DFT results

MoS2: monolayer MoS2 with 1 Mo, 1 N and 2 O added, and 2 S removed, structure 6e1492; PBEsol; E_rel (start = 0) 1.91 eV
Cu/Ru(0001) at 220 °C and 100 Pa; RPBE (remark: counted from water less hydrogen); ΔE_O 0.75 eV
HfN gate on the HfO₂/SiO₂ bilayer dielectric (2.83 nm/0.5 nm) with 2 carbon and 1 nitrogen atoms incorporated in the oxygen plane and 1 aluminum atom(s) in the cap plane; PBEsol interface line-up with HSE06 oxide band edges; effective workfunction 4.61 eV
BaMgCu₄ (P6/mmm); DFT-PBE; volume 20.0 Å3/atom
BaNbF₆ (P1̄); DFT-r2SCAN (remark: the magnetic order is undecided); magnetic moment 0.00 μB per atom
CaPt (Pm3̄m); r²SCAN+rVV10; volume 20.4 Å3/atom
HfNF (R3̄m); DFT-r2SCAN; calculated density 10.17 g/cc; decomposition energy (negative if stable) 51 meV per atom; energy of cohesion 6.81 eV per atom
La₂NiIn (Cmcm); DFT-r2SCAN (remark: the magnetic order is undecided); magnetic moment 0.18 μB per atom
Be₂Ga₂S₅ (P4̄); DFT-HSE06; computed Eg^dir 3.86 eV
ZrRuP (Pnma), (210) surface; RPBE; RPBE ΔE_ads(*H) -0.66 eV; RPBE adsorption energy of OH -1.09 eV; RPBE ΔΔE_ads (H − OH) 0.42 eV
BaTh₄Pt₅ (Cmcm); r²SCAN+rVV10; computed E_gap 0.00 eV
tantalum oxynitride (TaON) (P2₁3), (110) slab; DFT-r2SCAN; surface energy γ 0.96 J/m²
BaAu₂(0001) slab (P6/mmm), another cut; DFT-PBE; surface energy γ 0.71 J/m²
LaCu (Pm3̄m); DFT-PBE; heat of formation -0.13 eV per atom
MgTiW₃N₆ (P3̄1m); DFT-r2SCAN; shear modulus G 179 GPa; modulus of elasticity 438 GPa
anti-Th3P4-type Y₄Sb₃(100) slab, another cut; DFT-PBE; surface energy γ 0.93 J/m²